Relaxed structures from a DFT study of C on Si's site at the Si core of the Frank partial of vacancy type in SiC (P63mc)

They can include metastable forms and reference structures, such as a clean host or a free molecule. Learned potentials proposed many of the starting structures, and made any amorphous part.

The defect in the dipole's cell (C361Si359, charge +2), relaxed in r2SCAN:
720
Lattice="15.9459 -19.0004 0.0069 16.0182 19.0004 0.1043 0 0 12.3107" pbc="T T T"
Si 19.471 -8.438 0.047
C 14.191 -6.495 0.048
C 21.253 -8.991 0.052
Si 24.796 -8.028 0.066
C 19.473 -6.551 0.067
Si 15.975 -5.934 0.064
Si 21.224 -5.874 0.07
Si 26.49 -5.216 0.083
C 16.023 -4.064 0.096
C 21.231 -4.011 0.087
C 10.708 -3.711 0.064
Si 17.783 -3.444 0.098
Si 12.547 -3.338 0.097
Si 22.96 -3.335 0.072
C 26.429 -3.227 0.095
C 17.865 -1.569 0.13
Si 16.125 -0.937 0.145
Si 21.324 -0.946 0.135
C 8.995 2.868 0.117
C 19.489 3.416 0.136
Si 10.738 3.751 0.15
Si 21.243 3.979 0.12
Si 16.03 4.059 0.141
C 10.693 5.612 0.113
Si 7.125 5.752 0.065
C 21.279 5.836 0.104
C 16.011 5.933 0.116
Si 12.459 6.382 0.114
Si 17.77 6.572 0.108
C 7.131 7.661 0.064
C 12.468 8.264 0.094
C 17.769 8.464 0.088
Si 10.66 8.692 0.086
Si 15.991 9.082 0.088
C 10.66 10.58 0.07
C 12.693 -1.512 0.177
C 23.139 -1.454 0.198
Si 10.982 -0.869 0.228
C 16.125 0.929 0.176
C 21.216 0.89 0.2
Si 19.497 1.548 0.174
Si 14.388 1.552 0.197
C 14.295 3.413 0.154
C 11.048 0.92 0.287
Si 9.228 1.027 0.395
Si 6.368 0.231 1.224
C 4.502 -0.356 1.35
C 8 -3.32 1.408
Si 4.465 -2.306 1.422
Si 0.83 0.329 1.435
C 16.8 -16.749 1.478
C 18.627 -14.198 1.523
C 13.231 -14.049 1.509
Si 15.045 -13.489 1.519
Si 20.417 -13.514 1.549
C 15.04 -11.577 1.545
C 9.73 -11.119 1.522
Si 13.284 -10.83 1.538
C 7.945 -8.396 1.504
Si 11.512 -8.153 1.54
C 6.165 -5.678 1.479
Si 7.971 -5.226 1.464
C 2.632 -2.901 1.451
C 24.04 0.479 1.524
C 6.358 2.288 1.48
Si 2.686 2.883 1.474
C 20.405 -11.585 1.574
Si 18.612 -10.996 1.562
C 18.597 -9.098 1.58
C 13.263 -8.941 1.556
C 23.925 -8.736 1.601
Si 16.828 -8.461 1.576
Si 22.121 -8.297 1.594
C 16.837 -6.573 1.6
C 22.121 -6.422 1.606
C 11.517 -6.272 1.556
Si 18.6 -5.944 1.608
Si 13.335 -5.836 1.589
Si 23.869 -5.684 1.601
C 18.632 -4.07 1.633
C 13.394 -3.987 1.632
C 23.845 -3.85 1.599
Si 15.176 -3.421 1.641
Si 20.375 -3.419 1.632
Si 9.818 -3.012 1.607
C 29.113 -2.923 1.58
Si 25.348 -2.737 1.592
C 23.886 -1.08 1.573
C 30.927 -0.3 1.557
Si 27.609 0.597 1.56
C 27.353 2.48 1.588
Si 29.241 3.039 1.592
Si 8.046 3.312 1.631
Si 23.876 3.77 1.579
C 8.035 5.224 1.617
C 23.934 5.612 1.603
C 18.643 5.928 1.649
Si 25.751 5.986 1.607
Si 9.781 6.104 1.644
Si 20.415 6.502 1.637
C 9.799 7.991 1.627
Si 7.985 8.382 1.605
C 15.122 8.43 1.631
C 20.42 8.383 1.621
Si 23.995 8.717 1.613
Si 13.327 8.951 1.629
Si 18.656 9.076 1.623
C 13.314 10.857 1.61
C 18.643 10.975 1.607
Si 11.505 11.319 1.604
Si 22.203 11.412 1.604
Si 16.86 11.633 1.606
C 11.486 13.25 1.593
C 16.843 13.558 1.589
Si 13.219 14.09 1.588
Si 18.643 14.172 1.581
Si 14.987 16.75 1.567
C 15.276 -1.556 1.685
C 20.46 -1.555 1.664
Si 13.548 -0.916 1.714
Si 18.709 -0.944 1.675
C 13.571 0.927 1.747
C 18.695 0.922 1.721
Si 22.123 1.435 1.696
Si 16.954 1.562 1.715
C 11.683 3.325 1.7
C 22.113 3.289 1.652
C 16.898 3.438 1.683
Si 13.411 3.995 1.689
Si 18.64 4.055 1.673
C 13.373 5.847 1.657
Si 15.125 6.541 1.651
C 9.952 -1.179 1.797
Si 11.831 1.509 1.801
C 8.768 -0.068 2.044
C 7.288 -0.56 2.613
Si 7.185 -2.511 2.902
Si 3.586 0.308 2.923
C 14.068 -16.686 3.023
Si 15.91 -16.086 3.026
Si 8.846 -7.853 3.042
C 8.831 -5.955 3.021
Si 5.315 -4.949 3.01
C 5.349 -3.004 2.971
C 23.16 -1.452 2.987
C 1.736 -0.323 2.966
C 3.599 2.239 3.004
Si 5.418 2.911 3.029
C 15.924 -14.17 3.053
Si 17.727 -13.551 3.066
Si 12.384 -13.306 3.058
C 17.72 -11.636 3.094
C 12.38 -11.4 3.074
Si 15.946 -10.971 3.089
Si 21.269 -10.881 3.12
Si 10.636 -10.576 3.063
C 15.934 -9.079 3.108
C 21.253 -8.991 3.127
C 10.599 -8.688 3.072
Si 14.176 -8.371 3.101
Si 19.471 -8.437 3.124
Si 24.797 -8.028 3.139
C 14.191 -6.494 3.125
C 19.475 -6.55 3.143
C 24.793 -6.148 3.136
Si 15.976 -5.934 3.141
Si 21.227 -5.873 3.147
Si 10.659 -5.574 3.095
Si 26.493 -5.215 3.115
C 10.708 -3.711 3.142
Si 22.969 -3.337 3.131
C 26.436 -3.221 3.091
Si 28.166 -2.343 3.11
C 28.143 -0.263 3.101
Si 30.067 0.375 3.113
Si 24.616 1.247 3.09
C 24.681 3.045 3.124
C 5.391 4.875 3.08
C 26.598 5.217 3.147
Si 7.125 5.752 3.143
Si 23.076 6.319 3.145
C 7.131 7.661 3.141
C 23.08 8.191 3.15
C 10.66 10.58 3.142
C 21.305 10.841 3.144
C 15.974 10.986 3.148
Si 14.175 11.558 3.145
Si 19.54 11.585 3.142
C 14.147 13.503 3.129
C 19.53 13.506 3.124
Si 15.933 14.186 3.125
C 15.909 16.12 3.107
Si 17.74 16.75 3.093
C 16.024 -4.064 3.175
C 21.238 -4.008 3.163
Si 17.784 -3.443 3.178
Si 12.546 -3.338 3.175
C 17.866 -1.569 3.213
Si 16.126 -0.938 3.226
Si 21.356 -0.945 3.184
Si 19.564 1.548 3.249
C 8.994 2.868 3.195
Si 26.559 3.312 3.159
C 14.297 3.412 3.232
C 19.506 3.413 3.21
Si 10.737 3.751 3.227
Si 21.261 3.964 3.198
Si 16.033 4.059 3.219
C 10.692 5.612 3.19
C 21.286 5.826 3.169
C 16.012 5.933 3.193
Si 12.459 6.382 3.192
Si 17.77 6.571 3.184
C 12.467 8.264 3.172
C 17.769 8.463 3.165
Si 10.66 8.692 3.163
Si 21.323 8.952 3.155
Si 15.991 9.081 3.166
C 12.692 -1.513 3.255
Si 10.982 -0.869 3.306
C 16.13 0.928 3.255
C 21.351 0.899 3.28
Si 14.391 1.552 3.275
C 11.047 0.92 3.365
Si 9.227 1.027 3.473
Si 6.367 0.231 4.303
C 4.502 -0.357 4.429
Si 7.971 -5.226 4.542
C 7.999 -3.32 4.486
C 2.632 -2.901 4.53
Si 4.464 -2.306 4.501
Si 0.825 0.328 4.52
C 25.385 0.387 4.514
C 16.799 -16.751 4.558
C 18.627 -14.198 4.601
C 13.241 -14.042 4.587
Si 15.044 -13.485 4.598
Si 20.417 -13.514 4.626
C 15.044 -11.573 4.623
C 9.733 -11.111 4.6
Si 18.612 -10.995 4.64
Si 13.287 -10.827 4.617
C 13.264 -8.939 4.632
C 7.945 -8.394 4.581
Si 11.512 -8.152 4.617
C 11.517 -6.271 4.634
C 6.165 -5.677 4.556
Si 24.226 -1.134 4.578
C 30.926 -0.305 4.648
Si 27.28 0.53 4.63
C 6.358 2.287 4.559
Si 2.684 2.882 4.553
Si 14.984 16.75 4.645
C 20.405 -11.585 4.651
C 18.598 -9.097 4.657
C 23.925 -8.736 4.677
Si 16.829 -8.46 4.653
Si 22.117 -8.305 4.672
C 16.84 -6.571 4.677
C 22.113 -6.435 4.684
Si 18.605 -5.941 4.686
Si 13.336 -5.836 4.666
Si 23.857 -5.709 4.679
C 18.641 -4.066 4.71
C 13.394 -3.987 4.71
C 23.833 -3.885 4.675
Si 15.177 -3.421 4.719
Si 20.388 -3.413 4.709
Si 9.818 -3.012 4.685
Si 25.487 -2.973 4.678
C 29.108 -2.926 4.654
C 20.504 -1.548 4.732
Si 18.735 -0.944 4.746
C 27.391 2.511 4.669
Si 29.216 3.035 4.678
Si 8.046 3.312 4.709
C 22.099 3.346 4.75
Si 23.872 3.801 4.69
Si 18.646 4.053 4.749
C 8.035 5.224 4.694
C 23.938 5.634 4.677
C 13.373 5.847 4.734
C 18.646 5.927 4.723
Si 25.756 5.998 4.694
Si 9.781 6.104 4.721
Si 15.125 6.542 4.728
Si 20.419 6.498 4.71
C 9.8 7.992 4.704
Si 7.985 8.381 4.682
C 15.121 8.43 4.708
C 20.422 8.381 4.695
Si 23.995 8.719 4.69
Si 13.326 8.951 4.707
Si 18.657 9.075 4.699
C 13.313 10.858 4.686
C 18.643 10.974 4.684
Si 11.503 11.32 4.673
Si 22.202 11.413 4.681
Si 16.859 11.633 4.684
C 11.48 13.257 4.652
C 16.842 13.558 4.667
Si 13.216 14.092 4.663
Si 18.642 14.172 4.659
C 15.275 -1.557 4.763
Si 13.548 -0.916 4.792
C 13.571 0.927 4.822
C 18.73 0.923 4.785
Si 16.973 1.561 4.783
C 11.683 3.325 4.777
C 16.904 3.437 4.757
Si 13.412 3.994 4.766
C 9.952 -1.179 4.875
Si 11.831 1.509 4.878
Si 22.197 1.506 4.88
C 8.768 -0.069 5.122
C 7.287 -0.561 5.691
C 5.348 -3.005 6.05
Si 7.184 -2.512 5.98
C 1.732 -0.324 6.047
Si 3.582 0.307 6.003
Si 24.535 1.246 5.967
C 14.057 -16.692 6.101
Si 15.894 -16.093 6.104
C 15.922 -14.173 6.131
Si 17.724 -13.553 6.144
Si 12.389 -13.299 6.133
Si 10.639 -10.573 6.143
Si 8.846 -7.852 6.12
C 8.831 -5.955 6.098
Si 5.314 -4.949 6.088
C 3.597 2.239 6.083
Si 5.417 2.911 6.107
C 17.72 -11.637 6.172
C 12.384 -11.392 6.152
Si 15.947 -10.97 6.167
Si 21.268 -10.883 6.199
C 15.935 -9.077 6.186
C 21.252 -8.994 6.206
C 10.599 -8.685 6.15
Si 14.177 -8.37 6.178
Si 19.472 -8.436 6.202
Si 24.797 -8.033 6.219
C 14.193 -6.493 6.203
C 19.477 -6.547 6.222
C 24.795 -6.157 6.217
Si 15.978 -5.933 6.219
Si 21.23 -5.869 6.225
Si 10.659 -5.574 6.172
Si 26.515 -5.257 6.216
C 21.248 -3.999 6.241
C 10.708 -3.711 6.22
Si 22.983 -3.32 6.212
C 26.487 -3.318 6.212
Si 28.165 -2.337 6.197
C 23.161 -1.408 6.171
C 28.102 -0.269 6.165
Si 29.993 0.36 6.186
C 24.705 3.069 6.19
Si 26.558 3.323 6.218
C 5.39 4.874 6.158
C 26.605 5.236 6.224
Si 7.125 5.752 6.221
Si 23.075 6.326 6.227
C 7.131 7.661 6.219
C 23.08 8.196 6.228
C 12.469 8.263 6.249
C 17.77 8.463 6.241
Si 10.662 8.693 6.24
Si 21.322 8.953 6.232
Si 15.991 9.081 6.243
C 10.663 10.581 6.219
C 21.304 10.842 6.221
C 15.973 10.986 6.225
Si 14.173 11.558 6.223
Si 19.539 11.585 6.22
C 14.143 13.502 6.207
C 19.529 13.506 6.201
Si 15.93 14.187 6.203
C 15.904 16.119 6.187
Si 17.736 16.75 6.172
C 16.027 -4.062 6.251
Si 17.788 -3.442 6.253
Si 12.547 -3.338 6.253
C 17.878 -1.567 6.282
C 12.692 -1.513 6.332
Si 16.133 -0.937 6.298
Si 21.359 -0.919 6.279
C 16.136 0.929 6.321
Si 14.394 1.552 6.346
Si 19.554 1.552 6.34
C 8.995 2.868 6.273
C 14.298 3.412 6.307
C 19.497 3.419 6.292
Si 10.738 3.751 6.305
Si 21.248 3.986 6.287
Si 16.034 4.058 6.293
C 10.692 5.612 6.268
C 21.281 5.843 6.253
C 16.013 5.932 6.268
Si 12.459 6.382 6.269
Si 17.771 6.572 6.26
Si 10.982 -0.869 6.384
C 11.047 0.92 6.442
C 21.309 0.914 6.397
Si 9.227 1.027 6.55
Si 6.366 0.231 7.38
C 4.501 -0.357 7.507
C 16.793 -16.753 7.635
C 6.165 -5.678 7.634
Si 7.97 -5.226 7.62
C 8 -3.32 7.563
C 2.63 -2.902 7.608
Si 4.463 -2.307 7.578
Si 0.805 0.326 7.596
C 25.274 0.448 7.562
C 6.357 2.287 7.636
Si 2.679 2.88 7.63
C 18.625 -14.2 7.678
C 13.239 -14.042 7.664
Si 15.04 -13.487 7.674
Si 20.415 -13.516 7.704
C 15.044 -11.573 7.7
C 20.405 -11.586 7.729
C 9.732 -11.107 7.678
Si 18.612 -10.996 7.717
Si 13.289 -10.825 7.695
C 18.598 -9.097 7.735
C 13.264 -8.937 7.711
Si 16.829 -8.459 7.731
C 7.945 -8.393 7.659
Si 22.117 -8.305 7.75
Si 11.512 -8.151 7.696
C 11.517 -6.271 7.712
Si 13.336 -5.835 7.744
C 29.108 -2.927 7.741
Si 24.223 -1.11 7.718
C 30.904 -0.305 7.72
Si 27.205 0.53 7.679
C 27.375 2.515 7.74
Si 29.201 3.029 7.747
C 16.839 13.558 7.745
Si 13.216 14.091 7.746
Si 18.64 14.172 7.737
Si 14.976 16.754 7.726
C 23.925 -8.739 7.757
C 16.84 -6.57 7.755
C 22.114 -6.435 7.761
Si 18.604 -5.94 7.763
Si 23.857 -5.706 7.757
C 18.641 -4.066 7.786
C 13.396 -3.986 7.787
C 23.833 -3.879 7.756
Si 15.178 -3.42 7.795
Si 20.388 -3.41 7.785
Si 9.818 -3.012 7.762
Si 25.488 -2.973 7.755
C 15.28 -1.555 7.836
C 20.493 -1.546 7.813
Si 18.729 -0.941 7.825
Si 8.046 3.312 7.786
C 16.896 3.439 7.835
C 22.092 3.352 7.83
Si 23.876 3.789 7.752
Si 13.412 3.994 7.842
Si 18.636 4.057 7.826
C 8.035 5.224 7.772
C 23.937 5.632 7.752
C 13.374 5.847 7.812
C 18.642 5.931 7.802
Si 25.756 6 7.767
Si 9.782 6.105 7.799
Si 15.127 6.54 7.805
Si 20.413 6.51 7.789
C 9.801 7.993 7.782
Si 7.985 8.38 7.761
C 15.124 8.428 7.786
C 20.419 8.389 7.774
Si 23.996 8.721 7.768
Si 13.33 8.948 7.784
Si 18.655 9.078 7.777
C 13.318 10.851 7.765
C 18.641 10.976 7.762
Si 11.509 11.308 7.76
Si 22.202 11.413 7.759
Si 16.857 11.634 7.761
C 11.491 13.23 7.751
Si 13.551 -0.915 7.867
C 13.573 0.927 7.896
C 18.7 0.925 7.863
Si 16.957 1.562 7.859
C 11.683 3.325 7.854
C 9.952 -1.179 7.952
Si 11.832 1.509 7.953
Si 22.162 1.511 7.999
C 8.768 -0.068 8.2
C 7.288 -0.56 8.768
Si 24.466 1.258 9.046
C 5.348 -3.005 9.127
Si 7.184 -2.512 9.058
C 1.728 -0.325 9.12
Si 3.581 0.307 9.079
C 14.048 -16.693 9.177
Si 15.888 -16.095 9.178
C 15.919 -14.174 9.209
Si 17.722 -13.554 9.221
Si 12.386 -13.3 9.205
C 17.72 -11.638 9.25
C 12.385 -11.392 9.229
Si 15.946 -10.971 9.244
Si 10.639 -10.574 9.22
C 10.599 -8.686 9.229
Si 8.846 -7.853 9.198
C 8.832 -5.955 9.176
Si 5.315 -4.949 9.166
C 28.052 -0.266 9.245
C 3.596 2.238 9.159
Si 5.416 2.91 9.184
C 5.39 4.874 9.236
Si 17.734 16.749 9.25
Si 21.268 -10.883 9.276
C 15.934 -9.078 9.263
C 21.252 -8.994 9.283
Si 14.177 -8.37 9.257
Si 19.472 -8.437 9.28
Si 24.796 -8.032 9.298
C 14.192 -6.493 9.281
C 19.476 -6.548 9.299
C 24.794 -6.156 9.296
Si 15.977 -5.933 9.297
Si 21.228 -5.871 9.302
Si 10.66 -5.574 9.25
Si 26.512 -5.256 9.298
C 16.026 -4.062 9.328
C 21.244 -4.003 9.317
C 10.709 -3.71 9.297
Si 17.787 -3.443 9.33
Si 12.547 -3.338 9.33
Si 22.975 -3.318 9.299
C 26.48 -3.32 9.295
Si 28.15 -2.332 9.276
C 23.143 -1.413 9.306
Si 29.967 0.361 9.251
C 24.7 3.076 9.273
Si 26.545 3.322 9.281
C 26.604 5.236 9.301
C 10.693 5.612 9.346
Si 7.125 5.751 9.299
C 16.012 5.933 9.348
C 21.275 5.851 9.329
Si 23.074 6.324 9.3
Si 12.46 6.381 9.347
Si 17.77 6.573 9.339
C 7.131 7.661 9.297
C 23.08 8.195 9.305
C 12.469 8.263 9.327
C 17.769 8.465 9.32
Si 10.662 8.692 9.32
Si 21.322 8.953 9.311
Si 15.991 9.082 9.321
C 10.663 10.581 9.304
C 21.304 10.842 9.3
C 15.973 10.986 9.304
Si 14.173 11.558 9.302
Si 19.539 11.585 9.298
C 14.142 13.503 9.289
C 19.529 13.505 9.279
Si 15.929 14.187 9.282
C 15.902 16.12 9.266
C 17.874 -1.568 9.361
C 12.693 -1.512 9.408
Si 16.13 -0.937 9.376
Si 21.342 -0.923 9.364
C 16.125 0.929 9.4
Si 14.388 1.552 9.425
Si 19.513 1.552 9.414
C 8.995 2.868 9.35
C 14.295 3.412 9.386
C 19.485 3.421 9.368
Si 10.738 3.751 9.382
Si 21.235 3.997 9.356
Si 16.03 4.059 9.372
Si 10.983 -0.869 9.461
C 11.049 0.92 9.519
C 21.242 0.907 9.472
Si 9.229 1.027 9.627
Si 6.367 0.231 10.457
C 8 -3.32 10.641
C 4.502 -0.357 10.582
C 16.794 -16.752 10.71
C 13.236 -14.046 10.742
Si 15.039 -13.488 10.75
C 7.945 -8.395 10.737
C 6.165 -5.678 10.712
Si 7.971 -5.226 10.697
C 2.632 -2.902 10.684
Si 4.464 -2.307 10.655
Si 0.815 0.328 10.668
C 25.244 0.443 10.69
C 6.358 2.287 10.713
Si 2.682 2.881 10.706
C 18.625 -14.199 10.756
Si 20.416 -13.515 10.782
C 15.042 -11.575 10.777
C 20.405 -11.585 10.808
C 9.732 -11.113 10.756
Si 18.611 -10.996 10.795
Si 13.287 -10.828 10.772
C 18.597 -9.098 10.812
C 13.264 -8.939 10.789
C 23.925 -8.736 10.836
Si 16.828 -8.461 10.809
Si 22.116 -8.305 10.827
Si 11.512 -8.152 10.774
C 16.838 -6.572 10.833
C 22.111 -6.436 10.84
C 11.517 -6.271 10.79
Si 18.602 -5.943 10.841
Si 13.336 -5.835 10.822
Si 23.854 -5.707 10.834
C 23.824 -3.883 10.838
Si 9.819 -3.011 10.84
Si 25.472 -2.961 10.829
C 29.099 -2.922 10.823
C 30.903 -0.306 10.785
Si 27.171 0.547 10.758
C 27.369 2.51 10.814
Si 29.196 3.029 10.816
Si 23.865 3.789 10.817
C 8.035 5.224 10.85
C 23.934 5.63 10.832
Si 25.753 5.992 10.841
Si 7.985 8.381 10.839
Si 23.995 8.717 10.846
C 13.313 10.857 10.844
C 18.642 10.975 10.84
Si 11.503 11.32 10.846
Si 22.202 11.412 10.837
Si 16.859 11.634 10.839
C 11.478 13.256 10.846
C 16.842 13.558 10.822
Si 13.213 14.094 10.827
Si 18.642 14.172 10.814
Si 14.974 16.75 10.803
C 18.636 -4.069 10.865
C 13.395 -3.986 10.865
Si 15.177 -3.421 10.873
Si 20.382 -3.42 10.862
C 15.277 -1.555 10.915
C 20.487 -1.56 10.895
Si 24.198 -1.117 10.856
Si 13.549 -0.915 10.945
Si 18.72 -0.944 10.906
C 18.675 0.922 10.943
Si 16.943 1.562 10.94
Si 8.046 3.312 10.864
C 11.683 3.325 10.933
C 16.893 3.439 10.915
C 22.076 3.363 10.891
Si 13.411 3.994 10.921
Si 18.634 4.058 10.905
C 13.374 5.847 10.89
C 18.642 5.931 10.882
Si 9.782 6.104 10.877
Si 15.125 6.541 10.884
Si 20.414 6.505 10.87
C 9.8 7.991 10.86
C 15.122 8.43 10.864
C 20.42 8.386 10.854
Si 13.327 8.951 10.862
Si 18.656 9.077 10.856
C 9.953 -1.179 11.029
C 13.572 0.928 10.977
Si 11.831 1.51 11.033
Si 22.097 1.519 11.019
C 8.769 -0.068 11.277
C 7.288 -0.56 11.845
Si 7.185 -2.511 12.135
Si 24.275 1.267 12.056
Si 5.315 -4.949 12.243
C 5.349 -3.005 12.204
C 1.734 -0.323 12.195
Si 3.585 0.307 12.154
C 3.598 2.239 12.236
C 14.058 -16.686 12.251
Si 15.904 -16.087 12.254
C 15.921 -14.172 12.286
Si 17.725 -13.552 12.298
Si 12.378 -13.309 12.279
C 17.719 -11.637 12.327
C 12.38 -11.4 12.307
Si 15.945 -10.972 12.321
Si 10.636 -10.577 12.297
C 15.934 -9.08 12.341
C 10.599 -8.689 12.307
Si 14.176 -8.372 12.334
Si 8.846 -7.854 12.276
C 8.832 -5.955 12.254
Si 10.659 -5.574 12.328
C 28.063 -0.266 12.313
Si 30.044 0.378 12.323
Si 5.418 2.911 12.261
C 24.682 3.044 12.349
Si 26.524 3.295 12.336
C 5.391 4.875 12.313
C 15.907 16.12 12.34
Si 17.739 16.749 12.325
Si 21.268 -10.881 12.355
C 24.792 -6.149 12.375
Si 28.149 -2.34 12.361
C 26.597 5.211 12.382
Si 23.075 6.317 12.38
C 23.08 8.189 12.385
Si 21.322 8.952 12.39
C 21.305 10.841 12.378
C 15.974 10.986 12.381
Si 14.174 11.558 12.379
Si 19.54 11.585 12.376
C 14.147 13.503 12.364
C 19.53 13.505 12.356
Si 15.933 14.186 12.358
